Relaxed structures from a DFT study of Te on Sb's site in Al4Sb3As (P-43m)

They can include metastable forms and reference structures, such as a clean host or a free molecule. Learned potentials proposed many of the starting structures, and made any amorphous part.

A periodic cell (Al24As6Sb17Te, charge +1), relaxed in r2SCAN+rVV10:
48
Lattice="-6.0351 -6.0351 6.0351 -6.0351 6.0351 6.0351 -6.0351 0 -12.0703" pbc="T T T"
Al -7.527 1.399 -7.438
Sb -9.053 -2.998 -6.051
As -12.057 -0.002 -6.043
As -6.019 0.004 -6.039
Sb -9.049 3.035 -6.034
Al -10.573 -4.632 -4.642
Al -7.468 -1.452 -4.595
Al -10.625 1.452 -4.594
Al -4.593 1.452 -4.572
Te -12.071 -3.022 -3.023
Sb -15.086 -0.003 -3.008
Sb -9.052 -0.003 -3.041
Sb -3.018 -0.005 -3.021
Sb -12.071 3.02 -3.023
Sb -6.04 3.015 -3.004
Al -13.512 1.45 -1.452
Al -10.575 -1.406 -1.403
Al -4.587 -1.447 -1.449
Al -7.488 1.44 -1.44
Al -10.622 4.574 -1.446
Sb -9.054 -3.04 0
As -12.082 -0.002 -0.003
As -6.036 -0.002 -0.005
As -0.012 0.003 -0.006
Sb -9.052 3.014 0.001
Al -7.483 -1.446 1.433
Al -10.615 1.442 1.444
Al -4.606 1.452 1.444
Al -7.484 4.588 1.441
Al -13.51 -1.447 1.458
Sb -6.032 -3.021 2.997
Sb -15.089 -0.001 3.032
Sb -9.053 -0.015 3.012
Sb -3.013 -0.001 2.991
Sb -12.062 3.016 3.009
Sb -6.047 3.015 3.018
Al -7.474 -4.586 4.567
Al -10.621 -1.446 4.594
Al -4.594 -1.445 4.566
Al -7.492 1.439 4.582
Al -13.499 1.45 4.584
Al -4.598 4.583 4.582
Sb -9.05 -3.041 6.028
As -12.069 -0.003 6.034
Sb -9.054 3.013 6.026
Al -7.527 -1.406 7.427
Al -10.617 1.441 7.468
Al -7.481 4.573 7.468

A periodic cell (Al24As6Sb17Te, charge -1), relaxed in r2SCAN+rVV10 with forces of up to 0.15 eV/Å left:
48
Lattice="-6.0351 -6.0351 6.0351 -6.0351 6.0351 6.0351 -6.0351 0 -12.0703" pbc="T T T"
Al -10.6 -1.375 -7.503
Al -7.477 1.47 -7.485
As -6.019 0.034 -6.044
Sb -9.069 2.985 -6.02
Sb -9.142 -2.874 -5.938
Al -13.492 -1.451 -4.585
Al -7.488 -1.368 -4.577
Al -10.646 1.449 -4.553
Al -4.604 1.472 -4.567
Al -13.473 4.553 -4.583
Te -11.967 -3.046 -3.046
Sb -6.045 -2.998 -3.04
Sb -9.069 0.025 -2.974
Sb -3.017 0.008 -3.025
Sb -12.152 2.946 -2.948
Al -16.637 -1.459 -1.465
Al -4.585 -1.452 -1.463
Al -10.669 4.559 -1.457
Al -10.654 -1.403 -1.403
Al -7.478 1.477 -1.433
Al -13.707 1.393 -1.283
Sb -9.064 -3.005 0.008
As -12.078 0.016 0.043
As -6.032 -0.008 -0.015
Sb -9.069 3.029 0.004
Al -15.771 0.567 0.551
Al -4.581 1.434 1.419
Al -7.477 -1.448 1.452
Al -13.658 -1.333 1.451
Al -10.61 1.445 1.456
Al -7.484 4.571 1.452
Sb -12.129 -2.985 2.991
Sb -5.993 -3.005 3.008
Sb -9.054 -0.012 3.03
Sb -2.971 0.018 2.971
Sb -6.025 2.986 2.994
Sb -15.183 0.073 3.123
Al -7.455 -4.59 4.563
Al -10.635 -1.478 4.58
Al -13.512 1.466 4.598
Al -7.489 1.455 4.585
Sb -9.028 -3.034 6.024
As -12.076 -0.011 6.027
As -6.04 0.016 6.04
Sb -9.05 3.031 6.03
As -6.069 5.982 5.978
Al -10.616 1.437 7.446
Sb -9.05 -0.013 9.005

A periodic cell (Al48As12Sb35Te, charge +1), relaxed in r2SCAN+rVV10:
96
Lattice="6.0351 12.0703 6.0351 6.0351 6.0351 -12.0703 -6.0351 12.0703 -6.0351" pbc="T T T"
Sb 3.018 18.102 -15.072
Al 1.444 16.64 -13.519
Al 4.587 25.586 -13.512
As 0.003 12.068 -12.068
Sb 3.023 15.089 -12.068
As 0.015 18.102 -12.067
Sb 3.016 21.106 -12.065
Al 4.54 10.674 -10.674
Al 1.449 13.517 -10.627
Al 7.48 13.537 -10.622
Al -1.451 16.649 -10.621
Al 4.589 16.665 -10.624
Al 1.446 19.552 -10.602
Al 4.589 22.698 -10.621
Te 6.037 9.052 -9.052
Sb 6.035 15.099 -9.052
Sb 6.036 21.123 -9.053
Sb 3.019 24.137 -9.051
Sb 6.037 27.145 -9.053
Sb 3.021 12.077 -9.035
Sb 0.003 15.085 -9.048
Sb 3.021 18.103 -9.048
Sb 0.001 21.122 -9.041
Al 1.435 10.619 -7.486
Al -1.452 13.511 -7.485
Al 4.593 13.536 -7.481
Al 1.449 16.657 -7.479
Al 7.484 16.664 -7.48
Al 4.587 19.557 -7.48
Al 1.451 22.694 -7.477
Al 7.484 22.698 -7.485
Al 4.587 25.583 -7.48
Al 4.541 7.431 -7.432
Al 7.533 10.674 -7.43
As 0.005 6.036 -6.038
Sb 3.022 9.07 -6.03
As 0 12.071 -6.034
As 6.025 12.072 -6.031
Sb -3.019 15.107 -6.04
Sb 3.018 15.09 -6.031
Sb 9.05 15.088 -6.038
As 0.003 18.106 -6.032
As 6.035 18.106 -6.035
As 12.058 18.103 -6.039
Sb 3.016 21.122 -6.034
Sb 9.055 21.107 -6.041
Sb 3.019 27.155 -6.036
Al 1.449 7.479 -4.589
Al -1.45 10.621 -4.595
Al 4.593 10.623 -4.567
Al -4.539 13.467 -4.64
Al 1.452 13.516 -4.588
Al 7.492 13.521 -4.58
Al 10.629 16.639 -4.587
Al -1.432 16.656 -4.585
Al 4.589 16.66 -4.585
Al 1.45 19.555 -4.582
Al 7.469 19.557 -4.585
Al 4.585 22.693 -4.591
Sb 3.023 6.038 -3.02
Sb 0.003 9.057 -3.021
Sb 3.019 12.075 -3.015
Sb 0.009 15.088 -3.019
Sb 6.04 15.092 -3.02
Sb 3.017 18.105 -3.019
Sb 9.057 18.102 -3.037
Sb -0.007 21.121 -3.016
Sb 6.026 21.124 -3.017
Sb 3.016 24.138 -3.019
Al 1.443 4.588 -1.467
Al -1.453 7.485 -1.457
Al -1.432 13.521 -1.45
Al 1.452 22.686 -1.452
Al 4.588 7.48 -1.442
Al 1.451 10.625 -1.448
Al 4.593 13.522 -1.447
Al 1.452 16.66 -1.447
Al 7.488 16.657 -1.444
Al 4.586 19.548 -1.448
As 0.013 6.038 -0.003
Sb 3.021 9.056 -0.002
As 0.004 12.071 0
As 6.036 12.069 -0.002
Sb 3.019 15.088 -0.004
As -0.001 18.102 -0.001
Sb 3.018 21.121 -0.003
Al 4.59 10.625 1.447
Al 1.451 13.523 1.446
Al 7.485 13.513 1.443
Al 4.587 16.659 1.439
Al 1.451 19.548 1.443
Sb 3.016 6.039 3
Sb 3.015 12.068 3.013
Sb 6.037 15.089 3.003
Sb 3.02 18.103 3.013
Al 4.592 13.519 4.566

A periodic cell (Al24As6Sb17Te, charge +1), relaxed in HSE06:
48
Lattice="-6.0351 -6.0351 6.0351 -6.0351 6.0351 6.0351 -6.0351 0 -12.0703" pbc="T T T"
Al -7.531 1.402 -7.441
Sb -9.053 -2.998 -6.051
As -12.057 -0.002 -6.044
As -6.019 0.003 -6.039
Sb -9.049 3.036 -6.034
Al -10.57 -4.629 -4.639
Al -7.472 -1.455 -4.591
Al -10.622 1.455 -4.591
Al -4.589 1.455 -4.568
Te -12.071 -3.022 -3.023
Sb -15.086 -0.002 -3.008
Sb -9.052 -0.002 -3.041
Sb -3.018 -0.005 -3.021
Sb -12.071 3.02 -3.023
Sb -6.04 3.015 -3.004
Al -4.584 -1.45 -1.452
Al -13.516 1.453 -1.455
Al -10.572 -1.409 -1.407
Al -7.492 1.443 -1.443
Al -10.619 4.571 -1.449
Sb -9.054 -3.039 0
As -12.082 -0.002 -0.003
As -6.036 -0.003 -0.005
As -0.012 0.003 -0.006
Sb -9.052 3.014 0.001
Al -7.486 -1.449 1.437
Al -10.611 1.445 1.448
Al -4.602 1.455 1.448
Al -7.487 4.585 1.445
Al -13.513 -1.45 1.462
Sb -6.032 -3.021 2.997
Sb -15.089 -0.001 3.032
Sb -9.053 -0.014 3.012
Sb -3.013 -0.001 2.991
Sb -12.062 3.016 3.009
Sb -6.047 3.015 3.018
Al -7.478 -4.583 4.563
Al -10.618 -1.449 4.591
Al -4.59 -1.448 4.562
Al -7.495 1.442 4.579
Al -13.503 1.453 4.581
Al -4.594 4.58 4.579
Sb -9.05 -3.04 6.028
As -12.069 -0.003 6.034
Sb -9.054 3.013 6.026
Al -7.53 -1.409 7.431
Al -10.614 1.444 7.471
Al -7.484 4.57 7.472

A periodic cell (Al24As6Sb17Te, net moment 1 μB), relaxed in HSE06:
48
Lattice="-6.0351 -6.0351 6.0351 -6.0351 6.0351 6.0351 -6.0351 0 -12.0703" pbc="T T T"
Al -7.522 1.382 -7.453
Sb -9.052 -3.015 -6.048
As -6.016 -0.009 -6.047
Sb -9.044 3.025 -6.045
Al -10.569 -4.668 -4.646
Al -7.469 -1.459 -4.601
Al -10.612 1.434 -4.602
Al -4.581 1.444 -4.577
Te -12.062 -3.025 -3.031
Sb -15.079 -0.007 -3.023
Sb -9.041 -0.01 -3.044
Sb -3.012 -0.023 -3.03
Sb -12.064 3.011 -3.031
Sb -6.031 3.006 -3.019
Al -4.579 -1.469 -1.455
Al -13.511 1.436 -1.458
Al -10.614 4.569 -1.461
Al -10.575 -1.41 -1.419
Al -7.48 1.445 -1.449
Sb -9.052 -3.046 -0.012
As -12.071 -0.01 -0.007
As -6.03 -0.008 -0.015
Sb -9.048 3.005 -0.009
Al -13.511 -1.454 1.448
Al -7.478 -1.466 1.427
Al -10.602 1.438 1.443
Al -4.602 1.455 1.433
Al -7.476 4.562 1.436
Sb -6.021 -3.027 2.992
Sb -15.072 -0.009 3.029
Sb -9.047 -0.027 3.006
Sb -3.009 -0.005 2.973
Sb -12.051 3.008 2.996
Sb -6.033 3.007 3.014
Al -7.475 -4.589 4.548
Al -10.611 -1.466 4.587
Al -4.569 -1.451 4.558
Al -7.485 1.436 4.566
Al -13.486 1.458 4.576
Sb -9.036 -3.045 6.023
As -12.066 -0.009 6.028
As -6.013 -0.011 6.013
Sb -9.04 3.004 6.016
As -6.038 6.025 6.011
Al -7.51 -1.408 7.426
Al -10.61 1.444 7.457
Al -7.471 4.569 7.465
Al -10.617 -1.453 10.606

A periodic cell (Al24As6Sb17Te, charge -1), relaxed in HSE06:
48
Lattice="-6.0351 -6.0351 6.0351 -6.0351 6.0351 6.0351 -6.0351 0 -12.0703" pbc="T T T"
Sb -9.002 0.031 -9.094
Al -10.592 -1.386 -7.504
Al -7.474 1.487 -7.484
As -12.072 0.005 -6.031
As -6.021 0.035 -6.049
Sb -9.072 2.996 -6.024
Sb -9.128 -2.877 -5.941
Al -13.501 -1.449 -4.576
Al -7.482 -1.378 -4.578
Al -10.646 1.454 -4.557
Al -4.598 1.472 -4.573
Al -13.483 4.547 -4.587
Te -11.961 -3.039 -3.057
Sb -6.046 -3.003 -3.03
Sb -9.076 0.008 -2.981
Sb -3.014 0.012 -3.032
Sb -12.142 2.954 -2.956
Al -4.583 -1.448 -1.466
Al -10.659 4.555 -1.451
Al -10.659 -1.411 -1.4
Al -7.486 1.475 -1.443
Al -13.701 1.405 -1.291
Sb -9.063 -3.003 0.004
As -12.086 0.02 0.044
As -6.041 -0.006 -0.016
Sb -9.058 3.026 0.017
Al -15.78 0.585 0.569
Al -4.576 1.437 1.413
Al -7.486 -1.447 1.454
Al -13.656 -1.342 1.45
Al -10.612 1.451 1.461
Al -7.476 4.572 1.455
Sb -12.122 -2.994 2.981
Sb -6.008 -3.004 3.013
Sb -9.06 -0.008 3.035
Sb -6.019 2.977 2.988
Sb -15.173 0.065 3.121
Al -7.462 -4.594 4.565
Al -10.638 -1.484 4.576
Al -13.517 1.464 4.596
Al -7.488 1.454 4.585
Sb -9.024 -3.024 6.026
As -12.069 -0.004 6.029
Sb -9.06 3.021 6.024
As -6.074 5.978 5.981
Al -10.615 1.442 7.462
Sb -9.052 -0.012 9.02
Al -10.607 -1.462 10.603

A periodic cell (Al24As6Sb17Te, charge +1), relaxed in DD-RSH-CAM:
48
Lattice="-6.0351 -6.0351 6.0351 -6.0351 6.0351 6.0351 -6.0351 0 -12.0703" pbc="T T T"
Al -7.53 1.401 -7.44
Sb -9.053 -2.998 -6.051
As -12.057 -0.002 -6.044
As -6.019 0.003 -6.039
Sb -9.049 3.036 -6.034
Al -10.57 -4.63 -4.64
Al -7.471 -1.455 -4.592
Al -10.623 1.454 -4.592
Al -4.59 1.454 -4.569
Te -12.071 -3.022 -3.023
Sb -15.086 -0.002 -3.008
Sb -9.052 -0.002 -3.041
Sb -3.018 -0.005 -3.021
Sb -12.071 3.02 -3.023
Sb -6.04 3.015 -3.004
Al -4.584 -1.449 -1.451
Al -13.515 1.452 -1.454
Al -10.572 -1.408 -1.406
Al -7.491 1.442 -1.443
Al -10.62 4.571 -1.449
Sb -9.054 -3.039 0
As -12.082 -0.002 -0.003
As -6.036 -0.003 -0.005
As -0.012 0.003 -0.006
Sb -9.052 3.014 0.001
Al -7.486 -1.449 1.436
Al -10.612 1.444 1.447
Al -4.603 1.454 1.447
Al -7.487 4.586 1.444
Al -13.512 -1.449 1.461
Sb -6.032 -3.021 2.997
Sb -15.089 -0.001 3.032
Sb -9.053 -0.014 3.012
Sb -3.013 -0.001 2.991
Sb -12.062 3.016 3.009
Sb -6.047 3.015 3.018
Al -7.477 -4.584 4.564
Al -10.618 -1.448 4.591
Al -4.591 -1.447 4.563
Al -7.494 1.441 4.58
Al -13.502 1.452 4.582
Al -4.595 4.581 4.58
Sb -9.05 -3.04 6.028
As -12.069 -0.003 6.034
Sb -9.054 3.013 6.026
Al -7.529 -1.409 7.43
Al -10.615 1.443 7.471
Al -7.483 4.571 7.471

A periodic cell (Al24As6Sb17Te, net moment 1 μB), relaxed in DD-RSH-CAM:
48
Lattice="-6.0351 -6.0351 6.0351 -6.0351 6.0351 6.0351 -6.0351 0 -12.0703" pbc="T T T"
Al -7.521 1.381 -7.452
Sb -9.052 -3.015 -6.048
As -6.016 -0.009 -6.047
Sb -9.044 3.025 -6.045
Al -10.57 -4.668 -4.647
Al -7.468 -1.459 -4.602
Al -10.613 1.433 -4.602
Al -4.581 1.443 -4.578
Te -12.062 -3.025 -3.031
Sb -15.079 -0.007 -3.023
Sb -9.041 -0.01 -3.044
Sb -3.012 -0.023 -3.03
Sb -12.064 3.011 -3.031
Sb -6.031 3.006 -3.019
Al -4.58 -1.469 -1.454
Al -13.51 1.435 -1.458
Al -10.615 4.57 -1.46
Al -10.575 -1.409 -1.418
Al -7.48 1.444 -1.448
Sb -9.052 -3.046 -0.012
As -12.071 -0.01 -0.007
As -6.03 -0.008 -0.015
Sb -9.048 3.004 -0.009
Al -13.51 -1.453 1.447
Al -7.478 -1.465 1.426
Al -10.603 1.438 1.443
Al -4.603 1.455 1.432
Al -7.475 4.563 1.435
Sb -6.021 -3.027 2.992
Sb -15.072 -0.01 3.029
Sb -9.047 -0.027 3.006
Sb -3.009 -0.005 2.973
Sb -12.051 3.008 2.996
Sb -6.033 3.007 3.013
Al -7.474 -4.59 4.549
Al -10.612 -1.465 4.588
Al -4.57 -1.45 4.559
Al -7.485 1.436 4.567
Al -13.485 1.457 4.577
Sb -9.036 -3.045 6.023
As -12.066 -0.009 6.028
As -6.013 -0.011 6.013
Sb -9.04 3.004 6.016
As -6.038 6.025 6.011
Al -7.509 -1.407 7.425
Al -10.61 1.444 7.457
Al -7.47 4.57 7.464
Al -10.617 -1.453 10.607

A periodic cell (Al24As6Sb17Te, charge -1), relaxed in DD-RSH-CAM:
48
Lattice="-6.0351 -6.0351 6.0351 -6.0351 6.0351 6.0351 -6.0351 0 -12.0703" pbc="T T T"
Sb -9 0.032 -9.093
Al -10.593 -1.384 -7.504
Al -7.468 1.493 -7.488
As -6.021 0.037 -6.052
As -12.073 0.003 -6.029
Sb -9.071 2.999 -6.024
Sb -9.134 -2.878 -5.933
Al -13.495 -1.453 -4.57
Al -7.481 -1.375 -4.579
Al -10.646 1.453 -4.558
Al -4.598 1.47 -4.574
Al -13.482 4.548 -4.587
Te -11.947 -3.049 -3.067
Sb -6.087 3.04 -3.054
Sb -6.046 -3.003 -3.031
Sb -9.077 0.007 -2.981
Sb -3.014 0.012 -3.031
Sb -12.142 2.954 -2.956
Al -4.584 -1.448 -1.465
Al -10.661 4.556 -1.451
Al -10.666 -1.414 -1.403
Al -7.486 1.474 -1.442
Al -13.7 1.411 -1.291
Sb -9.066 -3.003 0.002
As -12.091 0.019 0.043
As -6.042 -0.007 -0.016
Sb -9.059 3.026 0.016
Al -15.78 0.582 0.567
Al -4.576 1.435 1.411
Al -7.487 -1.447 1.453
Al -13.655 -1.341 1.456
Al -10.614 1.449 1.46
Al -7.475 4.572 1.454
Sb -6.008 -3.004 3.013
Sb -9.06 -0.009 3.035
Sb -6.019 2.974 2.987
Sb -15.178 0.073 3.121
Al -7.461 -4.593 4.566
Al -10.638 -1.484 4.577
Al -13.515 1.465 4.598
Al -7.487 1.452 4.586
Al -4.576 4.572 4.567
Sb -9.022 -3.023 6.028
As -12.069 -0.004 6.029
Sb -9.059 3.022 6.024
As -6.074 5.979 5.982
Al -10.615 1.441 7.462
Sb -9.05 -0.012 9.023
